Computed values

| Compound | Space group | Method | Result |
|---|---|---|---|
| KYbV2O7 | C2 | r²SCAN | density 4.19 g/cm³; energy above competing phases 24 meV/atom; cohesive energy 5.72 eV/atom |
| Li2VF4 | Cmmm | r2SCAN+U | largest atomic moment 2.22 μB; magnetisation 0.00 T; lead of parallel spins over the best other order -38 meV per magnetic atom |